Computed values

r²SCAN gives HfZr2Ga (space group P4/mmm) a g(E_F) of 0.70 per eV per atom.
r²SCAN+rVV10 predicts that Mg2Sn2As3P (space group C2) has a Bader partial charge averaged over Mg sites of 1.60 e, a Bader partial charge averaged over Sn sites of 0.90 e, a Bader partial charge averaged over As sites of -1.22 e and a Bader partial charge averaged over P sites of -1.35 e.